Calculated properties

- Sn₂Pt₄YGd in P-6m2: r2SCAN mean Bader basin volume V_Bader of Gd 16.3 Å³, mean Bader basin volume V_Bader of Y 14.4 Å³, mean Bader basin volume V_Bader of Pt 23.3 Å³, mean Bader basin volume V_Bader of Sn 19.3 Å³
- D022 Ni₃V: r2SCAN interband contribution to ε2 at 0.5 eV 25, interband contribution to ε2 at 0.75 eV 35, interband contribution to ε2 at 1 eV 42, interband contribution to ε2 at 1.25 eV 36, interband contribution to ε2 at 1.5 eV 49, interband contribution to ε2 at 2 eV 65
- ScAu3Al7 in R-3c: r2SCAN unscreened plasma energy of the conduction electrons 3.56 eV, lowest unscreened intraband plasma energy over electric-field directions 2.38 eV, lowest plasmon energy 15.57 eV, solar absorptivity of the opaque material 43 %, visible transmittance T_vis at a film thickness of 10 nm 15 %, width of the photon-energy range with hyperbolic dispersion 0.00 eV
- Er3Ru4Si12 in Cmce: r2SCAN Er 5d electron count per atom (filled states) 2.2, occupied Er 5d band centre relative to EF -3.81 eV, Ru 4d electron count per atom (filled states) 7.6, occupied Ru 4d band centre relative to EF -3.36 eV, Si 3p electron count per atom (filled states) 2.7, occupied Si 3p band centre relative to EF -4.67 eV
- C₁₄H₈I₂ in C2/c: r²SCAN+rVV10 mean Bader basin volume V_Bader of C 10.4 Å³, mean Bader basin volume V_Bader of H 6.7 Å³, mean Bader basin volume V_Bader of I 43.0 Å³
- Ru2Rh3Pt3 in Immm, 99Ru Mössbauer spectrum: r2SCAN chemical isomer shift of Ru relative to ruthenium metal -0.13 mm/s, Ru Mössbauer quadrupole coupling constant e²qQ -0.14 mm/s, principal EFG component Vzz at the Ru site -1.74 ×10²¹ V/m², EFG asymmetry (Ru) 0.04
- Ag₃CeBr₈ in R-3m: r²SCAN+rVV10 calculated energy gap Eg in the insulating spin channel 0.58 eV
- Ta₃ScCa₄N₈ in R-3m: r2SCAN interband contribution to ε2 at 3 eV 6.4, interband contribution to ε2 at 5 eV 2.9
- AgYCaTe₃ in Cmcm: r²SCAN+rVV10 electron DOS effective mass 1.0 m_e, effective density of states in the conduction band at 300 K 2.6e+19 cm^-3, energy difference between the first and second conduction bands 0.05 eV, effective mass of holes 0.53 m_e, hole density-of-states effective mass 0.73 m_e, hole effective density of states (Nv) at 300 K 1.6e+19 cm^-3
- Al₃FeMn₂ in P4/mmm: r2SCAN (remark: metallic, and in good metals electrons carry most of the heat) ratio of bulk to shear moduli (K/G) 1.50, speed of sound (longitudinal) 6.62 km/s, vt 3.93 km/s, Debye velocity 4.36 km/s, θD 548 K, κ_min 1.4 W m⁻¹ K⁻¹
- Na2Tl2IrO6 in C2/m: r2SCAN Fermi-level DOS projected onto Tl 6s orbitals (per eV per Tl atom) 0.017, Fermi-level DOS projected onto Tl 6p orbitals (per eV per Tl atom) 0.059, Fermi-level DOS projected onto Ir 5d orbitals (per eV per Ir atom) 1.60, Fermi-level DOS projected onto O 2p orbitals (per eV per O atom) 0.16
- Rb₂Nd(NO₃)₅·4H₂O in Cc: r2SCAN average volume per atom 12.2 Å³/atom
- Au₂K₃RbSb₂ in Pm: r²SCAN+rVV10 shifted to the HSE06 gap long-wavelength limit of the optical refractive index n∞ 2.73, high-frequency relative permittivity 7.46, refractive index at 589 nm 3.51, Δn(λ → ∞) 0.619, birefringence at 589 nm 1.220, optical absorption edge at 1 μm⁻¹ (direct transitions only) 1.90 eV
- PbRbSbO₄ in P2₁/m: r²SCAN + spin-orbit coupling Eg (r2SCAN+SOC) 3.31 eV
- BaMnPO₄F₂ in P2₁/c: r²SCAN+U hole effective mass at 14° from the normal to the ab plane 2.0 m_e
- marcasite FeTe2 in Pnnm, 57Fe Mössbauer spectrum: r2SCAN Fe isomer shift relative to α-Fe 0.44 mm/s, Fe quadrupole splitting -0.42 mm/s, principal EFG component Vzz at the Fe site -2.43 ×10²¹ V/m², EFG asymmetry (Fe) 0.53